r²SCAN run on V6Fe7(10-11) surface [R-3m, No. 166] finished: r²SCAN adsorption energy of COOH = -2.66 eV, r²SCAN adsorption energy of HCOO = -3.65 eV, r2SCAN adsorption energy difference (COOH minus HCOO) = 0.987 eV
r²SCAN run on Cu6ZnGe [Pmm2, No. 25] finished: E_f = 0.0 eV per atom
r²SCAN run on Pb16Zr12Ti3RuO48 [P1] finished: density ρ = 7.96 g/cm³, formation energy ΔEcp relative to the most competing phases = 38 meV/atom, cohesive energy of the solid = 5.95 eV per atom
r²SCAN run on GeSiS4 [I-4, No. 82], C interstitial defect (remark: with one S atom pushed out of its site) finished: ΔV on adding one C atom = 10.3 Å3
r²SCAN run on YHf7Pd16Sn8 [Fm-3m, No. 225] finished: density ρ = 11.62 g/cm³, formation energy ΔEcp relative to the most competing phases = 50 meV/atom, cohesive energy of the solid = 5.13 eV per atom, density of states at the Fermi level = 0.41 per eV per atom
r²SCAN run on CrB-type LaGa(0 1 0) surface finished: vacuum work function = 2.5 eV
r²SCAN run on La9In3O2 [P-3m1, No. 164] finished: mean atomic volume = 29 Å^3/atom
r²SCAN run on TaW7 [Im-3m], (211) surface finished: surface energy γ = 3.7 J m-2
r²SCAN run on ScCoC2(1 1 0) surface [P4/nmm, No. 129], spin-restricted finished: surface energy γ = 1.8 J m-2
r²SCAN run on YHf3O [Pm-3m] finished: density ρ = 10.99 g/cm³, formation energy ΔEcp relative to the most competing phases = 385 meV/atom, cohesive energy of the solid = 6.12 eV per atom, density of states at the Fermi level = 0.94 per eV per atom
vdW-DF-cx run on Ge2As2Te5 [P-3m1] finished: elongation of the Wulff shape = 1, ECS flatness = 2.03, area fraction of the dominant facet family in the Wulff shape = 47 %, Wulff-shape surface energy Σγ_hkl A_hkl/ΣA_hkl = 0.34 J m-2, formation energy of a 5 nm nanoparticle = 0.035 eV per atom, Wulff shape sphericity Ψ = 0.84
r²SCAN run on Sc2HfN3(1 0 3) surface [Immm, No. 71] finished: surface energy γ = 1.5 J m-2
r²SCAN run on Sr3Al2O6 [P1] finished: net magnetic moment μ = 0.0 μB per atom
r²SCAN run on Hf3Mn8Al [P3m1, No. 156] finished: theoretical band gap = 0.0 eV
RPA, on RPBE's structures run on Sm4PdCu3(0 0 1) surface [Pmm2, No. 25], sites: 1 finished: CO adsorption energy (RPA) = -1.16 eV
r²SCAN run on La3SiBr3 [I4132], (110) surface finished: surface energy γ = 0.5 J m-2
r²SCAN run on CuZn3InS5 [P1], (01-2) surface finished: surface energy γ = 0.5 J m-2
the study of adsorption in HSE06+D4 (starting from r²SCAN's structures) run on LiIn(CN2)2 [Pbcn], (001) surface finished: energy of adsorption of hydrogen from D4-corrected HSE06 = 0.53 eV
r²SCAN+U run on BiZn15V16O48 [P1, No. 1] finished: B0 = 146 GPa
r²SCANh run on Cu16Zn8TiSn7S32 [Cm, No. 8] finished: mean atomic volume = 20 Å^3/atom
r²SCAN run on Rh4GeAs3 [Pm, No. 6] finished: density ρ = 9.53 g/cm³, formation energy ΔEcp relative to the most competing phases = 7 meV/atom, cohesive energy of the solid = 4.85 eV per atom, density of states at the Fermi level = 0.40 per eV per atom
r²SCAN run on NbMoB [Cmcm, No. 63] finished: E_f = -0.6 eV per atom
r²SCAN run on Ba3AlAs3(0 0 1) surface [Cmce, No. 64] finished: surface energy γ = 0.4 J m-2
the study of a defect in HSE06 (with r²SCAN's lattice and size correction) run on 4H-SiC, O substitutional on Si finished: EC − ED (HSE06) = 1.75 eV, defect acceptor charge transition level (CTL) relative to EV from the HSE06 hybrid functional = 1.44 eV, distance of the deepest charge transition level from the closer band edge, calculated with HSE06 = 1.44 eV
a hydrogen-like model (on r²SCAN's band mass) run on MgTa2N3 [P6_3/mcm, No. 193], Li interstitial defect (remark: a hydrogen-like estimate) finished: donor ionization energy ΔED from the conduction band edge = 0.00 eV, ionization energy of the deepest defect level, measured from the nearer band edge = 0.00 eV
HSE06 run on Na3OBr [Pm-3m, No. 221] finished: theoretical band gap = 3.4 eV
r²SCAN run on TaRh5Ga4 [R-3m, No. 166] (remark: the magnetic order is undecided) finished: maximum local moment m_max = 0.14 μB, magnetization = 0.06 T, absolute value of the spin polarization at EF = 30 %, E(lowest non-FM order) − E(FM) = 1 meV per magnetic atom
r²SCAN run on Zr12Nb4C15O [R3m, No. 160], spin-restricted finished: mean atomic volume = 13 Å^3/atom
r²SCAN run on WRu6In5 [Cmmm, No. 65] finished: E_f = 0.0 eV per atom
r²SCAN+rVV10 run on Nb6InBi [Pm-3], neutral In vacancy finished: change in net magnetic moment per vacancy = 0.00 μB
r²SCAN run on K2Ti3O7 [P21/m] finished: B0 = 99 GPa
the study of a defect in HSE06 (with r²SCAN's lattice and size correction) run on Ga3AlO6 [P-1, No. 2], W substitutional on Ga finished: EC − ED (HSE06) = 0.83 eV, distance of the deepest charge transition level from the closer band edge, calculated with HSE06 = 1.98 eV